Computed values

Within rev-vdW-DF2, hexagonal boron nitride (under biaxial strain of -0.5% in the (0001) plane) is found to have a strain normal to the (0001) plane of -0.074 %.